DFT results

According to r²SCAN+rVV10 with HSE06 band edges, interstitial Cl in In3AlAs4 (P-43m) (an ordered alloy) (remark: a lower state may be missing) has a zero phonon line (hole capture at charge -1) of 0.74 eV.